DFT results

* a-In–Ga–Zn–O with cation ratio In:Ga:Zn = 3:1:2, O atom (bonded to 4 In at 2.16 to 2.23 Å), quenched sample no. 6, free of defects: r2SCAN with semicore states (remark: such values missed their lab check; a learned potential made the glass) ¹⁷O NMR quadrupolar coupling parameter C_Q 2.85 MHz
* a-In–Ga–Zn–O with cation ratio In:Ga:Zn = 2:1:1, O atom (neighbours In at 2.06 Å (which has 5 O), In at 2.13 Å (6 O), In at 2.15 Å (5 O); 2.97 Å from the defect) at an O vacancy (charge +2; the missing O was bonded to 1 In and 2 Ga; nearest metals In at 2.1 Å, Ga at 2.6 Å, Ga at 2.7 Å, Zn at 3.2 Å and In at 3.3 Å): HSE06 on r2SCAN geometries (remark: such values missed their lab check; a learned potential made the glass; the sign means little, as η is near 1) ¹⁷O NMR quadrupolar coupling parameter C_Q 5.67 MHz, electric field gradient asymmetry parameter 0.95